Calculated properties

At the DFT-r2SCAN level, hexagonal Fe3Ir (space group P63/mmc, No. 194) shows an electrons per atom (filled shells, Fe 3d) of 6.6, a band centre from the Fermi level (filled shells, Fe 3d) of -3.13 eV, an electrons per atom (filled shells, Ir 5d) of 8.1 and a band centre from the Fermi level (filled shells, Ir 5d) of -3.63 eV.
At the DFT-r2SCAN level, tetragonal Ni2Rh9Ir (space group P4/mmm, No. 123) shows a net magnetic moment of 0.0 μB/atom.
According to DFT-r2SCAN, Ca2AgZn7 (space group P-4m2) has a plasma frequency of 6.41 eV, a rms Fermi velocity of 7.98 ×10⁵ m/s, a resistivity times mean free path of 10.3 ×10⁻¹⁶ Ω m², a lowest plasma frequency of 5.62 eV, a highest plasma frequency of 6.77 eV and a resistivity times mean free path along best axis of 9.03 ×10⁻¹⁶ Ω m².
According to DFT-r2SCAN, orthorhombic Mn2CoRu (space group Imm2, No. 44) has a log moment slope with log volume of 0.70 and a hydrostatic bulk modulus of 155 GPa.
According to DFT-r2SCAN, orthorhombic lithium carbide (space group Immm, No. 71) has a field gradient Vzz (Li) of 0.065 ×10²¹ V/m², a field gradient's asymmetry (Li) of 0.04, a quadrupole coupling size (Li) of 0.063 MHz, a highest NQR line (Li) of 0.031 MHz, a field gradient Vzz (C) of -6.80 ×10²¹ V/m² and a field gradient's asymmetry (C) of 0.02.
At the r2SCAN shifted to the HSE06 gap+SOC level, Ti2Ni2GaBi (space group I-42d) shows a refractive index at long wavelengths of 4.79, an electronic permittivity of 22.9, a refractive index at 589 nm of 4.61, a birefringence at long wavelengths of 0.012, a birefringence at 589 nm of 0.445 and an onset of direct absorption at 1 per μm of 1.03 eV.
According to DFT-r2SCAN, tetragonal W4Ir5Ga (space group P4/mmm, No. 123) has a states at the Fermi level per eV per atom of its element (W 5d) of 0.47, a states at the Fermi level per eV per atom of its element (Ir 5d) of 0.25, a states at the Fermi level per eV per atom of its element (Ga 4s) of 0.012 and a states at the Fermi level per eV per atom of its element (Ga 4p) of 0.099.
At the DFT-r2SCAN level, Y3Cu2 (space group P4/mbm) shows a field gradient Vzz (Cu) of 6.08 ×10²¹ V/m², a field gradient's asymmetry (Cu) of 0.74, a quadrupole coupling size (Cu) of 32.3 MHz and a highest NQR line (Cu) of 17.6 MHz.
At the r2SCAN+U level, monoclinic dicesium neptunyl tetrachloride (space group C2/m, No. 12) shows a quadrupole coupling size (O) of 1.38 MHz, a highest NQR line (O) of 0.411 MHz, a field gradient Vzz (Cl) of -6.18 ×10²¹ V/m², a field gradient's asymmetry (Cl) of 0.93, a quadrupole coupling size (Cl) of 12.2 MHz and a highest NQR line (Cl) of 6.92 MHz.
At the DFT-r2SCAN level, tetragonal Sr2Au7Sn (space group P-4m2, No. 115) shows a permittivity at 633 nm (ε1) of -7.7 and a permittivity at 633 nm (ε2) of 13.
According to DFT-r2SCAN, tetragonal TiRhCuZn (space group I-4m2, No. 119) has a colour CIELAB (L*) of 78, a colour CIELAB (a*) of 2, a colour CIELAB (b*) of 1 and a colour CIELAB (C*) of 2.
According to DFT-HSE06, C15H12N2O3 (space group P21) has a calculated least direct gap of 4.49 eV and a calculated band gap with spin-orbit coupling of 4.49 eV.
According to r2SCAN+U, monoclinic Rb3Cu2HgF9 (space group C2, No. 5) has a formation energy of -2.3 eV/atom.
According to DFT-r2SCAN, monoclinic La3NiIr (space group C2/m, No. 12) has a calculated band gap of 0.0 eV.
At the DFT-r2SCAN level, trigonal Ca3ScAl8 (space group P3m1, No. 156) shows a reflectance (450 nm) of 58 %, a reflectance (550 nm) of 58 %, a reflectance (633 nm) of 56 % and a reflectance (650 nm) of 56 %.
At the DFT-r2SCAN level, tetragonal Ag4MnSe4 (space group I-42m, No. 121) shows a magnetisation of 0.18 T and a spin polarisation at Fermi level of 43 %.
According to DFT-r2SCAN, rhombohedral scandium hydroxide (space group R-3, No. 148) has an elastic constant (C15) of -2.5 GPa.
At the DFT-r2SCAN level, monoclinic Sn2OF5 (space group C2/m, No. 12) shows a gap slope with pressure of -56.8 meV/GPa, a calculated gap slope with log volume of 3.11 eV, a calculated least direct gap slope with log volume of 2.87 eV and a hydrostatic bulk modulus of 54.7 GPa.
According to DFT-r2SCAN, monoclinic Zn4Si2O7(OH)2 (space group Cm, No. 8) has a distance to the next valence band of 0.00 eV.
At the r2SCAN+SOC level, dittmarite-type KMgPO4·H2O shows a valence spin splitting of 4 meV and a conduction spin splitting of 0.00 meV.
According to DFT-r2SCAN, monoclinic LaMnGe2 (space group P21/m, No. 11) has a volume of 21 Å³/atom.
At the DFT-r2SCAN level, rhombohedral MgAu4Zn2Ga (space group R-3m, No. 166) shows a formation energy of -0.3 eV/atom.
According to DFT-r2SCAN, tetragonal VFePd2 (space group P4/mmm, No. 123) has a states at the Fermi level of 0.60 per eV per atom.
According to DFT-r2SCAN, orthorhombic Y2FeB6 (space group Pbam, No. 55) has an interband ε2 (3 eV) of 15 and an interband ε2 (5 eV) of 8.3.